According to AM05, Ti4TaNbMo6 [Cm] (remark: doubtful: it includes the strain energy of another functional's geometry) has an energy of mixing from Ti2NbMo3 and Ti2TaMo3 in the Amm2 structure of 0.273 meV/atom.